DFT results

1. CdHfN$_{2}$ (No. 166), +1.6% equibiaxial strain in (0001): WC strain-induced change in total energy 8.502 meV per atom, half-trace of the in-plane stress tensor (compression negative) 6.637 GPa
2. AgCuIn$_{2}$Te$_{4}$ (No. 121), +1% equibiaxial strain in (001): PET-OMat-S (machine-learned potential) strain-induced change in total energy 0.883 meV per atom, half-trace of the in-plane stress tensor (compression negative) 0.427 GPa
3. cubic mercury(II) telluride (No. 216), -1% strain applied along the [111] axis: rev-vdW-DF2 strain-induced change in total energy 0.451 meV per atom, stress along the uniaxial loading direction (positive for tension) -0.404 GPa
4. strontium orthogermanate (No. 139), +1% equibiaxial strain in (001): rigid-ion Morse (force field) strain-induced change in total energy 1.603 meV per atom, half-trace of the in-plane stress tensor (compression negative) 1.895 GPa
5. Bi$_{2}$CaHfO$_{6}$ (No. 146), under biaxial strain of -3.6% in the (0001) plane, other dimensions fixed: r2SCAN meta-GGA (remark: doubtful: two programs disagree under PBEsol) strain-induced change in total energy 34.94 meV per atom
6. InPd$_{3}$ (No. 221), uniaxially strained by +1.6% along [110], zero transverse strain: SevenNet-0 (machine-learned potential) strain-induced change in total energy 2.427 meV per atom, stress along the uniaxial loading direction (positive for tension) 2.857 GPa
7. SrPtTeO6 (P312), -4.5% biaxial strain in the (0001) plane, other dimensions held: r2SCAN meta-GGA strain-induced change in total energy 67.83 meV per atom, half-trace of the in-plane stress tensor (compression negative) -18.52 GPa
8. CuAsS (P-3m1), -1.6% biaxial strain in the (10-10) plane: MACE-MPA-0 (machine-learned potential) strain-induced change in total energy 3.493 meV per atom, half-trace of the in-plane stress tensor (compression negative) -1.764 GPa
9. Al$_{2}$AsGaP$_{2}$ (No. 156), +1% strain applied along the [11$\bar{2}$0] axis: PET-OMAD-S (machine-learned potential) strain-induced change in total energy 0.672 meV per atom, stress along the uniaxial loading direction (positive for tension) 1.041 GPa
10. AgAuBr2Cl2 (P-1), -3% biaxial strain in the (001) plane: PET-MAD-S 1.6+D3(BJ) (machine-learned potential) strain-induced change in total energy 3.304 meV per atom, half-trace of the in-plane stress tensor (compression negative) -0.708 GPa
11. AlNaSe$_{2}$ (No. 5), +2.4% strain applied along the [010] axis: GGA-PBEsol strain-induced change in total energy 1.195 meV per atom, stress along the uniaxial loading direction (positive for tension) 0.430 GPa
12. dilithium oxide (No. 62), under biaxial strain of +2.4% in the (001) plane, other dimensions fixed: vdW-DF2 strain-induced change in total energy 4.981 meV per atom, half-trace of the in-plane stress tensor (compression negative) 3.847 GPa
13. Si$_{5}$Sn (No. 119), uniaxially strained by +3.6% along [110], zero transverse strain: r2SCAN meta-GGA strain-induced change in total energy 12.52 meV per atom, stress along the uniaxial loading direction (positive for tension) 4.942 GPa
14. VMoF6 (R-3), +2.25% uniaxial strain along [11-20]: MACE-MPA-0 (machine-learned potential) strain-induced change in total energy 0.961 meV per atom, stress along the uniaxial loading direction (positive for tension) 0.944 GPa
15. calcium difluoride (No. 225), +1% equibiaxial strain in (110): r2SCAN+D3(BJ) strain-induced change in total energy 1.281 meV per atom, half-trace of the in-plane stress tensor (compression negative) 1.525 GPa
16. NiAs-type scandium monotelluride, uniaxially strained by +3% along [11$\bar{2}$0], zero transverse strain: PET-MAD-S 1.6 (machine-learned potential) strain-induced change in total energy 6.328 meV per atom, stress along the uniaxial loading direction (positive for tension) 2.527 GPa
17. Ba$_{2}$CuFO$_{2}$ (No. 166), +1% equibiaxial strain in (0001): vdW-DF-cx strain-induced change in total energy 0.819 meV per atom, half-trace of the in-plane stress tensor (compression negative) 0.591 GPa
18. 2H-tungsten(IV) selenide, -2% strain applied along the [0001] axis: GFN1-xTB (tight binding) strain-induced change in total energy 2.029 meV per atom, stress along the uniaxial loading direction (positive for tension) -1.852 GPa
19. tetragonal zircon bismuth vanadium tetraoxide, +1.6% equibiaxial strain in (001): r2SCAN meta-GGA strain-induced change in total energy 4.193 meV per atom, half-trace of the in-plane stress tensor (compression negative) 2.803 GPa
20. CdGa4P4Se (R3m), -0.5% uniaxial strain along [0001]: MACE-MPA-0 (machine-learned potential) strain-induced change in total energy 0.204 meV per atom, stress along the uniaxial loading direction (positive for tension) -0.577 GPa
21. CsK2TlCl4 (P2/m), +1.6% biaxial strain in the (001) plane: MACE-MPA-0 (machine-learned potential) strain-induced change in total energy 1.533 meV per atom, half-trace of the in-plane stress tensor (compression negative) 0.425 GPa
22. Ga2PbBr6 (R3), -3% biaxial strain in the (0001) plane: rVV10 strain-induced change in total energy 6.304 meV per atom, half-trace of the in-plane stress tensor (compression negative) -1.104 GPa
23. F$_{3}$Na$_{3}$O$_{3}$W (No. 146), uniaxially strained by +2.4% along [0001], zero transverse strain: PET-MAD-S 1.6 (machine-learned potential) strain-induced change in total energy 1.704 meV per atom, stress along the uniaxial loading direction (positive for tension) 1.679 GPa
24. ordered Cd$_{0.75}$Zn$_{0.25}$O (No. 215), -1% equibiaxial strain in (110): WC strain-induced change in total energy 1.107 meV per atom, half-trace of the in-plane stress tensor (compression negative) -1.132 GPa
25. Cs$_{2}$F$_{4}$Sr (No. 139), +0.5% equibiaxial strain in (001): BLYP strain-induced change in total energy 0.211 meV per atom, half-trace of the in-plane stress tensor (compression negative) 0.276 GPa
26. Al$_{2}$Fe$_{7}$ (No. 164), under biaxial strain of +3.6% in the (0001) plane, other dimensions fixed: EAM (force field) strain-induced change in total energy 33.42 meV per atom, half-trace of the in-plane stress tensor (compression negative) 10.84 GPa
27. wurtzite boron monophosphide, +0.5% equibiaxial strain in (10$\bar{1}$0): TM strain-induced change in total energy 0.774 meV per atom, half-trace of the in-plane stress tensor (compression negative) 2.280 GPa
28. BeTe$_{4}$Zn$_{3}$ (No. 121), under biaxial strain of +2% in the (001) plane, other dimensions fixed: OFR2 strain-induced change in total energy 7.044 meV per atom, half-trace of the in-plane stress tensor (compression negative) 2.147 GPa
29. Pb$_{4}$Se$_{2}$SnTe$_{3}$ (No. 160), under biaxial strain of -4.5% in the (0001) plane, other dimensions fixed: HSEsol+SOC strain-induced change in total energy 41.96 meV per atom, half-trace of the in-plane stress tensor (compression negative) -5.843 GPa
30. GeS2 (I-42d), +1.2% biaxial strain in the (110) plane: MACE-MPA-0 (machine-learned potential) strain-induced change in total energy 0.919 meV per atom, half-trace of the in-plane stress tensor (compression negative) 0.488 GPa
31. Ba$_{2}$F$_{6}$Mg (No. 139), under biaxial strain of +1.5% in the (001) plane, other dimensions fixed: PBEsol+D3 strain-induced change in total energy 3.422 meV per atom, half-trace of the in-plane stress tensor (compression negative) 2.374 GPa
32. stannite Cu2HgSiTe4 (I-42m), +3% biaxial strain in the (110) plane, other dimensions held: r2SCAN meta-GGA strain-induced change in total energy 18.24 meV per atom, half-trace of the in-plane stress tensor (compression negative) 3.239 GPa